Q: What does r2SCAN meta-GGA give for the 96 O atoms in In-Ga-Zn oxide (amorphous, 4:2:3 metal atomic ratio) (pristine, quenched model 1) (remark: not checked against measurements; a learned potential made the glass)?
A: The initial-state ⟨ΔEB⟩ for O 1s (6 sites coordinated by 1 In, 1 Ga and 2 Zn, relative to ⟨EB⟩ of all O sites) is 0.09 eV and the initial-state O 1s BE shift vs. the overall O mean, averaged over the 4 atoms with 1 In and 3 Zn nearest neighbors is 0.21 eV.

Task: estimate the r2SCAN meta-GGA result for the 12 O atoms (those within 4 Å of the defect) at an O vacancy (charge 0; the missing O was bonded to 1 In, 1 Ga and 2 Zn; nearest metals Ga at 1.7 Å, In at 1.8 Å, Zn at 2.5 Å, Zn at 2.6 Å and Ga at 3.4 Å) in InGaZnO4 quenched into the amorphous state at 270 K ps⁻¹ (remark: not checked against measurements; a learned potential made the glass).
Answer: average initial-state O 1s BE shift vs. the same atoms in the defect-free cell 0.04 eV

Task: estimate the PBEsol on HSE06 geometries result for the model's 7 O atoms bonded to two In and two Zn in the amorphous In3GaZn2O8 in a stack of amorphous Al2O3 on amorphous In3GaZn2O8 (remark: atoms' shifts narrowly missed their lab check; one small model of the interface).
Answer: mean initial-state O 1s BE shift vs. the mean line inside the a-In3GaZn2O8 0.11 eV, lowest value of the initial-state O 1s core-level shift (CLS) with the mean line inside the a-In3GaZn2O8 layer taken as zero -0.11 eV and max initial-state ΔEB(O 1s) relative to the average EB inside the amorphous In3GaZn2O8 0.47 eV

Q: What does r2SCAN meta-GGA give for the 13 non-hydroxyl O atoms (those within 4 Å of the defect) at interstitial H (charge +1; as a hydroxyl; nearest metals Ga at 2.5 Å, In at 2.6 Å, In at 2.6 Å, Zn at 2.8 Å and In at 2.9 Å) in In-Ga-Zn oxide (amorphous, 2:1:1 metal atomic ratio) (remark: not checked against measurements; a learned potential made the glass; without the cell's charged background, about 0.2 eV higher per unit of positive charge)?
A: The average initial-state O 1s BE shift vs. the same atoms in the defect-free cell is -0.01 eV.